At the HSE06 level, As on Ge's site in Li2GeF6 in P42/mnm shows an E(1-/1+) - E_VBM of 5.41 eV and an E_CBM - E(1-/1+) of 3.40 eV.
At the HSE06 level, Mg vacancy in SrMg3TiN4 in I41/a (site 16f at 0.02 0.41 0.56) shows an E(2-/1-) - E_VBM of 0.99 eV and an E_CBM - E(2-/1-) of 2.60 eV.